Simulation summary

Ti4Fe2IrRh in P4/mmm, 1/1 SL by LDA (remark: doubtful: it includes the strain energy of another functional's geometry) → energy of formation -0.65 eV/atom
ordered Sr0.5Ca0.5AuBi in P3m1, 2/2 SL by PBEsol → energy of formation -0.73 eV/atom